compound, case, method, remark, result
gaseous HfHF3, name: trifluorohydridohafnium, binary-encounter-Bethe (BEB) theory on Hartree-Fock orbitals with an ωB97M-V threshold, not checked against measurements; Hartree-Fock's electronic state may differ from DFT's, total electron ionization (EI) cross-section maximum 6.45 Å²; E(σ_max) for electron-impact ionization 110 eV
CuAu-ordered Ga₀.₅Al₀.₅As, "Sb atom occupying an Al lattice site (Sb_Al), ordered alloy, chemical potentials referenced to the elemental phases", rev-vdW-DF2 with HSE06 band edges, not checked against measurements, formation energy with the Fermi level at midgap 2.74 eV; equilibrium charge state for a mid-gap Fermi level 1 e
a-HfO₂ (6.7 OH/nm²), "reaction MoO2Cl2 → MoO2Cl* + Cl*, in-plane cell area 1.19 nm², pressure of the gas 10 Pa", transition-state theory on r2SCAN+rVV10, this method missed its lab check on sticking probabilities; a higher saddle may lie on the way; one patch of a glass that a learned potential made; other bonds change too; the saddle may be that of another motion, "log10 A (s⁻¹), reaction from the adsorbed state, 250 °C 13.4; log10 of the forward rate constant from the adsorbed state (s⁻¹) at 250 °C 11.7"
amorphous InGaZnO4, "Ga atom (bonded to 4 O; 3.84 Å from the defect) at an O vacancy holding one H (charge -1; as H on metal; the missing O was bonded to 3 In and 1 Zn; nearest metals Zn at 1.6 Å, In at 2.0 Å, In at 2.3 Å, In at 2.5 Å and Ga at 3.6 Å)", DFT (r2SCAN), "not checked against measurements; a learned potential made the glass; metals trap two of the electrons, and in HSE06 such forms are almost never as stable as charge +1; without the cell's charged background, about 0.2 eV higher per unit of positive charge; with the core hole its sign may differ", Ga 1s BE shift (initial state only) vs. mean Ga BE of the defect-free film 0.17 eV; initial-state gallium 1s core-electron binding energy minus that of the same atom without the defect 0.01 eV